monoclinic LaTaO4 in P21/c, Hf substituting for La, 1 in 4 by DFT (PBEsol) -> energy of substitution 2.02 eV
Cu1 In2 Pd1 Sn4 in P2/m by MS-B86bl -> electronic density of states near the Fermi level (within about 0.4 eV) 0.450 states/eV per atom
SrCu3Si2 in P63/mmc, Al substituting for Si, 1 in 12 by HSE06 hybrid DFT -> energy of substitution -0.16 eV
(100) Cl1 O1 Pu1 surface in P4/nmm, 5.9 Å slab by r2SCAN meta-GGA (remark: doubtful: it includes the strain energy of another functional's geometry) -> E_surf 0.85 J/m^2